[r2SCAN] Ta4NbIr5 in P4/mmm, #123: 5d-projected local density of states at the Fermi level per eV per tantalum atom = 0.86, 4d-projected local density of states at the Fermi level per eV per niobium atom = 0.87, 5d-projected local density of states at the Fermi level per eV per iridium atom = 0.37
[r2SCAN+rVV10] Li2Tl3NpSe6 in C2/m: 6s-projected local density of states at the Fermi level per eV per thallium atom = 0.33, 6p-projected local density of states at the Fermi level per eV per thallium atom = 0.022, 6d-projected local density of states at the Fermi level per eV per neptunium atom = 0.13, 5f-projected local density of states at the Fermi level per eV per neptunium atom = 0.58, 4p-projected local density of states at the Fermi level per eV per selenium atom = 0.34